Computed values

1. monoclinic HfO2(001) on amorphous SiO2, O atom (bonded to 1 N at 1.19 Å; bonded to the added N; 0.9 Å into the amorphous SiO2 from the interface) at an O vacancy with added N (charge +3; 0.6 Å into the amorphous SiO2 from the interface) in a stack: HSE (remark: one small model of the interface; includes a wider rearrangement of the stack; atoms move off their sites; the atoms were relaxed in a higher electronic state) intrinsic-atomic-orbital (IAO) charge of O (ground state) -0.12 e
2. HfO2/SiO2 dielectric stack on the (001) surface of Si0.75Ge0.25 constrained in plane to the Si lattice constant, O atom (bonded to 2 Si at 1.66 Å with an angle of 157°; 1.4 Å from the defect's centre; 0.3 Å into the Si0.75Ge0.25 from the Si0.75Ge0.25/SiO2 interface at the channel's upper face) at a Si vacancy (charge -2; 1.7 Å into the Si0.75Ge0.25 from the Si0.75Ge0.25/SiO2 interface at the channel's upper face) in a stack: HSE (remark: one small model of the interface; the alloy is an ordered stand-in; atoms move off their sites) intrinsic-atomic-orbital (IAO) charge of O (ground state) -0.89 e
3. HfO2/SiO2 bilayer on (001) silicon, O atom (bonded to 3 Si at 1.74 to 1.78 Å; 4.4 Å from the defect's centre; 1.5 Å into the amorphous SiO2 from the SiO2/HfO2 interface nearest the channel's upper face) at an O vacancy (charge +2; 0.1 Å into the amorphous HfO2 from the SiO2/HfO2 interface nearest the channel's upper face) in a stack: HSE (remark: one small model of the interface; includes a wider rearrangement of the stack; atoms move off their sites) intrinsic-atomic-orbital (IAO) charge of O (ground state) -0.85 e
4. Si4O5N2 on (001) silicon, added O atom (bonded to 2 Si at 1.64 to 1.68 Å with an angle of 147°; at the interface) at a Si dangling bond (backed by three Si, a model of the Pb1 centre) with added O (charge +1; 0.5 Å into the Si from the interface) in a stack: HSE (remark: one small model of the interface) intrinsic-atomic-orbital (IAO) charge of O (ground state) -0.88 e
5. nitrided SiO2/4H-SiC (polar faces), O atom (bonded to 2 Si at 1.61 to 1.68 Å with an angle of 125°; 2.5 Å from the defect's centre; 0.9 Å into the amorphous SiO2 from the interface at the Si face (0001) of 4H-SiC) at an O vacancy with added H (charge +1; 0.8 Å into the amorphous SiO2 from the interface at the Si face (0001) of 4H-SiC) in a stack: HSE (remark: one small model of the interface; a lower structure may be missing) intrinsic-atomic-orbital (IAO) charge of O (ground state) -0.87 e
6. amorphous Al2O3/amorphous InGa3Zn2O8 heterostructure, O atom (bonded to 3 Al at 1.77 to 1.80 Å; 2.5 Å from the defect's centre; 3.7 Å into the amorphous Al2O3 from the interface) at interstitial O (charge -2; 2.8 Å into the amorphous Al2O3 from the interface) in a stack: HSE (remark: one small model of the interface; includes a wider rearrangement of the stack) intrinsic-atomic-orbital (IAO) charge of O (ground state) -0.90 e
7. Al2O3/GaN(0001), O atom (bonded to 3 Al at 1.73 to 1.86 Å; 3.0 Å from the defect's centre; 2.9 Å into the amorphous Al2O3 from the interface at the Ga face (0001) of GaN) at an O vacancy with added H (charge +1; 0.7 Å into the amorphous Al2O3 from the interface at the Ga face (0001) of GaN) in a stack: HSE (remark: one small model of the interface; the glass has partly ordered) intrinsic-atomic-orbital (IAO) charge of O (ground state) -0.91 e
8. HfO2/SiO2 dielectric stack on the (001) surface of Si0.5Ge0.5 constrained in plane to the Si lattice constant, O atom (bonded to 2 Si at 1.61 to 1.65 Å with an angle of 148°; 2.2 Å from the defect's centre; 1.1 Å into the amorphous SiO2 from the Si0.5Ge0.5/SiO2 interface at the channel's upper face) at an O vacancy (charge 0; 0.1 Å into the amorphous SiO2 from the Si0.5Ge0.5/SiO2 interface at the channel's upper face) in a stack: HSE (remark: one small model of the interface; the alloy is an ordered stand-in) intrinsic-atomic-orbital (IAO) charge of O (ground state) -0.90 e
9. amorphous Al2O3 on amorphous In3GaZn2O8, O atom (bonded to 2 Al at 1.77 to 1.79 Å and 1 In at 2.18 Å; 2.6 Å from the defect's centre; 2.2 Å into the amorphous Al2O3 from the interface) at an O vacancy (charge +2; 1.2 Å into the amorphous Al2O3 from the interface) in a stack: HSE (remark: one small model of the interface; includes a wider rearrangement of the stack) intrinsic-atomic-orbital (IAO) charge of O (ground state) -0.88 e
10. amorphous HfO2/amorphous InGa3Zn2O8 heterostructure, O atom (bonded to 1 Ga at 1.96 Å, 1 Hf at 2.02 Å and 2 Zn at 2.11 to 2.14 Å; 5.0 Å from the defect's centre; 0.3 Å into the amorphous InGa3Zn2O8 from the interface) at an O vacancy (charge +2; 1.1 Å into the amorphous HfO2 from the interface) in a stack: HSE (remark: one small model of the interface; includes a wider rearrangement of the stack) intrinsic-atomic-orbital (IAO) charge of O (ground state) -0.94 e
11. amorphous HfO2/amorphous InGaZnO4 heterostructure, O atom (bonded to 3 Ga at 1.87 to 1.92 Å; 3.0 Å from the defect's centre; 4.6 Å into the amorphous InGaZnO4 from the other interface) at an O vacancy (charge +2; 6.5 Å into the amorphous InGaZnO4 from the interface) in a stack: HSE (remark: one small model of the interface) intrinsic-atomic-orbital (IAO) charge of O (ground state) -0.78 e
12. orthorhombic Hf0.5Zr0.5O2(100)/amorphous SiO2 stack, O atom (bonded to 1 Si at 1.63 Å, 1 Hf at 2.09 Å and 1 Zr at 2.33 Å; 3.2 Å from the defect's centre; at the interface) at an O vacancy with added H (charge 0; spin moment 1 μB; 0.7 Å into the orthorhombic Hf0.5Zr0.5O2 from the interface) in a stack: HSE (remark: one small model of the interface; the alloy is an ordered stand-in) intrinsic-atomic-orbital (IAO) charge of O (ground state) -0.85 e